First-principles data

With rev-vdW-DF2//r2SCAN+rVV10, we obtain for the etch step *Ta + *Br → TaBr(g) (the Ta is an adatom, and takes Br from the terrace) on Ta(110) bearing 0.8 terrace Br per nm² (surface unit cell of 1.23 nm²) (remark: not checked against measurements; its electronic state is in doubt; the open-shell product is less sure; the product is barely a minimum) a desorption energy of the gaseous product of 6.83 eV.
With RPBE//r2SCAN+rVV10, we obtain for the reaction C(CH3)3* → H* + CH2C(CH3)2(g) (β-hydride elimination; the group's β H atom goes to the In atom that bore the alkyl) at two bonded surface atoms (In-C(CH3)3 and bare P) on otherwise clean 2×2 reconstruction of the InP(111)A face (surface cell area 1.80 nm²) (remark: not checked against measurements) a desorption energy of the gaseous product of -0.07 eV.